DFT results

Crystal, Case, Functional, Remark, "Vibrational zero-point correction to the saddle-point energy for permeation, measured from the free gas [eV]"
"Ar/graphene (single atom, free-standing sheet, C₆-ring vacancy with its 6 edge atoms replaced by O)", -, r2SCAN+rVV10, -, 0.021
one Ne atom on free-standing graphene with a six-atom hole (one ring), -, r2SCAN+rVV10, -, 0.013
one Xe atom on free-standing graphene with a six-atom hole (one ring) whose 6 rim atoms each carry one H, -, r2SCAN+rVV10, -, 0.019
one N2 molecule on free-standing monolayer h-BN with a ten-atom hole (two fused rings) whose 8 rim atoms each carry one H, "the relaxed defect's two sides differ, and one is called the upper", r2SCAN+rVV10, -, 0.023
"one H₂O molecule on a defect-free, unsupported hexagonal SiO₂ bilayer membrane", -, r2SCAN+rVV10, -, 0.108
one N2 molecule on free-standing graphene with a divacancy whose 4 rim atoms are replaced by O, -, r2SCAN+rVV10, -, 0.088
one Ne atom on free-standing monolayer h-BN with a triangular nine-atom hole (six B and three N) whose 9 rim atoms each carry one H, -, r2SCAN+rVV10, -, 0.013
one He atom + free-standing SV graphene (one C vacancy), -, r2SCAN+rVV10, -, 0.141
one Ne atom on free-standing pristine monolayer 1T-PtSe2, -, r2SCAN+rVV10, bonds of the sheet break open; may not be converged, 0.037
one H2O molecule on free-standing pristine monolayer InSe, -, r2SCAN+rVV10, bonds of the sheet break open, 0.051
one Xe atom on free-standing monolayer h-BN with a triangular nine-atom hole (six B and three N) whose 9 rim atoms each carry one H, -, r2SCAN+rVV10, -, 0.010
isolated Ne atom on free-standing pristine single-layer 1H-WS₂, -, r2SCAN+rVV10, -, 0.061
"Kr/graphene (single atom, free-standing sheet, C₆-ring vacancy with its 6 edge atoms replaced by N)", -, r2SCAN+rVV10, -, 0.020